## gaseous Hf(NCO), name: (isocyanato)hafnium
ωB97X-D3(BJ) results
Hirshfeld charge on the Hf atom: 0.28 e
Hirshfeld charge on the isocyanato ligand: -0.28 e
Hirshfeld spin population on the Hf atom: 0.99
Hirshfeld spin population on the isocyanato ligand: 0.01

## 1.56 at.% Al-substituted Ge (Fd-3m, impurity density 6.8×10²⁰ cm⁻³), neutral dopants in a periodic supercell, undoped r2SCAN lattice parameters, without SOC, CBM taken at L
TASK on r²SCAN geometries results
remark: not checked against measurements
Fermi level below the valence band edge: 0.350 eV
Fermi level below the conduction band edge: 1.127 eV

## wet-etch reaction in which aqueous OH⁻ breaks the Si-Si bond of silicon modeled as a SiH(SiH3)(OH)-SiH3 cluster, 3 additional explicit water molecules, 1 M etchant, associative mechanism
LC-ωPBE-D3(BJ)/SMD//B3LYP-D4 results
remark: this method missed its lab check
Gibbs energy barrier at 25 °C (largest rise from the reactants or any minimum reached first): 52.2 kJ/mol
log10 of the Eyring rate per bond in s⁻¹ (25 °C, 1 mol/L of etchant): 3.6

## the reaction CH3CH2CH2CH3* → CH3CH2CH2CH2* + H* on W(110)
RPBE//rev-vdW-DF2 results
energy of the transition state relative to the gas-phase reactant: 1.23 eV

## gas-phase electron-impact dissociative ionization RuOCl3 + e⁻ → Cl⁺ + RuOCl2 + 2e⁻
ωB97M-V//ωB97X-D3(BJ) results
remark: not checked against measurements; a ground state's spin is unsure
thermochemical threshold energy at 0 K: 15.13 eV

## the product complex of the gas-phase ligand exchange Rh(CH2CHCH2)3 + SiH3N(CH3)2 → Rh(CH2CHCH2)2(N(CH3)2) + SiH3CH2CHCH2, singlet
ωB97X-D3(BJ) results
Rh-C distance (bond that the reaction breaks): 2.31 Å
Rh-C Mayer bond order (bond that the reaction breaks): 0.88
Si-N distance (bond that the reaction breaks): 2.25 Å
Si-N Mayer bond order (bond that the reaction breaks): 0.37
Rh-N distance (bond that the reaction forms): 2.18 Å
Rh-N Mayer bond order (bond that the reaction forms): 0.40

## 6-cation-layer rutile (P42/mnm) TiO2(101) slab in vacuum, 2×1 supercell, 2 × (NH substituted for O) per 50 Å² cell on each surface
LDA on r²SCAN+rVV10 geometries results
remark: not checked against measurements; sensitive to the arrangement of H
magnitude of the difference between its faces' vacuum levels: 0.01 eV

## B- and P-doped silica glass with B:P:Si = 3:2:14 (simulated as Si28B6P4O75), one triplet O2 molecule, at one cell's bottleneck, in a ring of 7 Si, 1 B, 3 P and 11 O atoms, centred 2.42 Å from the nearest atom of the undisturbed glass, closest contact O to O 2.57 Å, at the transition state
r²SCAN+rVV10 results
remark: the glass is a bond-switching model; the search can miss sites where the gas takes an electron or reacts
Bader charge of the molecule: -0.03 e
share of the free molecule's spin that stays on it: 0.98
bond length in the molecule: 1.224 Å
largest displacement of an atom of the glass: 0.44 Å
strain energy of the glass: 0.20 eV